DFT results

crystal & space group & case & observed & method & remark & formation enthalpy [eV/atom] \\
\hline
GaIn₄P₅ & R3m & - & - & PBE+D3(BJ) & doubtful: it includes the strain energy of another functional's geometry & -0.2 \\
Ni₂Ru₃Si₁₀ & Immm & - & - & GGA-PBE & - & -0.3 \\
NiCoB & Ima2 & - & - & MACE-MPA-0 (machine-learned potential) & - & -0.3 \\
Cu₂CdMgO₄ & Pm & - & - & GGA-PBEsol & - & -1.1 \\
Ti₂GeO₆ & C2 & - & - & GGA-PBEsol & - & -2.6 \\
InBi₄SbTe₉ & Cm & - & - & MACE-MPA-0+D3(BJ) (machine-learned potential) & - & -0.2 \\
TaHf₂S₅Se & Cm & nanosheet, 1 layer & - & GGA-PBE & doubtful: it includes the strain energy of another functional's geometry & -1.4 \\
GaAlP2 & Pm & - & - & MACE-MPA-0 (machine-learned potential) & - & -0.5 \\
PdF₄ & I4₁md & - & - & GGA-PBE & - & -1.2 \\
K2PtCl6-type WRb₂Cl₆ & - & - & formation enthalpy = -1429 kJ/mol (single crystal, 298 K) & GGA-PBEsol & - & -1.4 \\
NbTa₂Si₆ & C222 & - & - & DFT-LDA & doubtful: it includes the strain energy of another functional's geometry & -0.6 \\
alpha-Ga2O3 & R-3c & - & Ga2O3 (β, monoclinic, C2/m): formation enthalpy = -1089.1 kJ/mol & r2SCAN meta-GGA & - & -2.1 \\
Si₃Ge₂Sn & P3m1 & - & - & revTPSS & doubtful: it includes the strain energy of another functional's geometry & 0.1 \\
In₄B₂P₃As₃ & Cm & - & - & DFT-LDA & - & 0.0 \\
Mn3Fe3Co2 & P-4m2 & - & - & MACE-MPA-0 (machine-learned potential) & - & 0.0 \\
Si6GeC3Sn2 & P1 & - & - & PET-OMat-S (machine-learned potential) & - & 0.4 \\
GaIn₄Sb₅ & Imm2 & - & - & MACE-MPA-0+D3(BJ) (machine-learned potential) & - & -0.1 \\
Ni₂PtPdCo₂Fe₂ & R3m & - & - & GGA-PBE & - & 0.0 \\
Ni₂WMoTi₄Si₈ & Cm & - & - & RPBE & doubtful: it includes the strain energy of another functional's geometry & -0.4 \\
AuTa₆Sb & Pm3̄ & - & - & SevenNet-0 (machine-learned potential) & - & -0.1 \\
3R-MoSSe & R3m & nanosheet, 1 layer & - & MACE-MPA-0 (machine-learned potential) & doubtful: it includes the strain energy of another functional's geometry & -0.8 \\
ReMoW₂Se₄S₄ & - & nanosheet & - & GGA-PBEsol & - & -0.6 \\
CoSrO₂ & P3₁21 & - & - & r2SCAN meta-GGA & doubtful: it includes the strain energy of another functional's geometry & -1.9 \\
La₂SrO₄ & Cmcm & - & - & MACE-MPA-0 (machine-learned potential) & - & -3.3 \\
WTaS₄ & Pmma & nanosheet, 1 layer & - & PBE+D3(BJ) & - & -0.9 \\
OsMo & P6̄m2 & - & - & PET-OMAD-S (machine-learned potential) & - & 0.1 \\
Al₃In₅Te₈ & C2 & - & - & GGA-PBEsol & - & -0.3 \\
IrSbTe & Pca2₁ & - & - & GGA-PBE & doubtful: it includes the strain energy of another functional's geometry & -0.4 \\
Nb₂Ti₂C₃N & I4/mmm & - & - & GGA-PBEsol & doubtful: it includes the strain energy of another functional's geometry & -1.1 \\
Ge₂Bi₃SbTe₈ & Pm & - & - & r2SCAN+rVV10 & doubtful: it includes the strain energy of another functional's geometry & -0.2 \\
In₄TeSe₂S & Cm & - & - & PET-OMAD-S+D3(BJ) (machine-learned potential) & - & -0.4 \\
MoWTe₄ & C2/m & nanosheet, 1 layer & - & PET-MAD-S 1.6 (machine-learned potential) & doubtful: it includes the strain energy of another functional's geometry & -0.2 \\